Within r2SCAN+rVV10, I2O12Pd3 (C2, monoclinic) is found to have a computed direct gap Eg^dir of 1.19 eV. Within hybrid DFT (HSE06), Ca5Pb3Sr (Imm2, orthorhombic) is found to have a computed direct gap Eg^dir of 1.06 eV. Within hybrid DFT (HSE06), RbLiSc2S4 (R-3m) is found to have a computed direct gap Eg^dir of 3.70 eV. YBi2O4Cl (P4/mmm) was studied in hybrid DFT (HSE06), where its computed direct gap Eg^dir equals 2.79 eV. Within HSEsol, RbSb (P2_12_12_1, orthorhombic) is found to have a computed direct gap Eg^dir of 1.10 eV, a computed E_gap with SO coupling of 1.06 eV, a volumetric mass density of 4.12 g cm⁻³ and an energy above the convex hull of competing phases of -50 meV/atom. In the lab, it shows a band gap of 0.88 eV and a density of 4.08 g/cm³ (X-ray). Cs2F6LiTl (Fm-3m, cubic) was studied in HSEsol, where its computed direct gap Eg^dir equals 5.62 eV, its computed E_gap with SO coupling equals 5.59 eV, its volumetric mass density equals 5.98 g cm⁻³ and its energy above the convex hull of competing phases equals 24 meV/atom. Within hybrid DFT (HSE06), stannite-type CdCu2SiTe4 is found to have a computed direct gap Eg^dir of 1.32 eV. cadmium(II) hydroxide (Imm2, orthorhombic) was studied in r2SCAN+D4, where its computed direct gap Eg^dir equals 2.24 eV. C4LaLi (P4/mmm, tetragonal) was studied in DFT (r2SCAN), where its computed direct gap Eg^dir equals 1.43 eV. Within r2SCAN+U, CrMgO2 (C2/m, monoclinic) is found to have a computed direct gap Eg^dir of 2.76 eV. chalcopyrite AgInSe2 (I-42d) was studied in HSE06+D3, where its computed direct gap Eg^dir equals 1.00 eV, its volumetric mass density equals 5.87 g cm⁻³ and its energy above the convex hull of competing phases equals -19 meV/atom. Experimentally, it has a band gap of 1.18 eV and a density of 5.81 g/cm³ (chalcopyrite, X-ray). antimony pentachloride (P6_3/mmc, hexagonal) was studied in hybrid DFT (HSE06), where its computed direct gap Eg^dir equals 2.65 eV.